DFT results

When La3YRh8 (R3m) is calculated with r²SCAN, the nearest-neighbour spacing d(Rh–Rh) is 2.66 Å, the shortest La–Rh distance is 3.13 Å and the shortest Y–Rh distance is 3.13 Å.

When CuHg2TeO6 (C2/m) is calculated with r2SCAN shifted to the HSE06 gap, the refractive index extrapolated to infinite wavelength is 2.31, the optical dielectric constant is 5.34, the optical constant n at 589 nm is 2.50, the optical birefringence (λ → ∞) is 0.250, the birefringence (λ = 589 nm) is 0.349 and the direct absorption onset at α = 1 μm⁻¹ is 2.46 eV.

When CaMnNiP2 (I-4m2) is calculated with r2SCAN + spin-orbit coupling, the MAE/V is -0.51 MJ/m³, the magneto-crystalline anisotropy energy E_MCA is -0.24 meV per magnetic atom and the magnetization due to electron spin is 0.53 T.

We ran r²SCAN on LaMgTl (P-62m) and found that its C11 is 86.4 GPa, its C12 is 26.6 GPa, its C13 is 35.1 GPa, its C33 is 92.5 GPa and its C44 is 46.7 GPa.